Calculated properties

We ran rev-vdW-DF2 on SiGe(100) surface (Iba2) (13.5 Å film, hydrogen-capped) (remark: doubtful: it includes the strain energy of another functional's geometry) and found that its surface formation energy with respect to the bulk and H2 molecules is 0.379 J/m^2.
When a freestanding sheet of 2H-WSSe (1 layer) is calculated with PBE+D3(BJ) (remark: doubtful), the electron affinity is 3.23 eV.